With HSE06 + Boltzmann transport with a constant relaxation time, we obtain for hexagonal CaHg3 in P6_3/mmc (r²SCAN geometry) (remark: the same calculation in r2SCAN missed its lab check on Hall coefficients for a constant mean free path; a component's sign depends on the scattering that is assumed) an initial slope dρ_H/dB of the ordinary Hall resistivity for B ∥ a at 295 K (negative if electron-like) of -1.40 ×10⁻¹⁰ m³/C, a normal Hall coefficient at 295 K in a weak magnetic field parallel to c (negative for n-type conduction) of 0.060 ×10⁻¹⁰ m³/C and a 295 K ordinary Hall coeff. (low field, avg. over directions, − for electrons, + for holes) of -0.910 ×10⁻¹⁰ m³/C.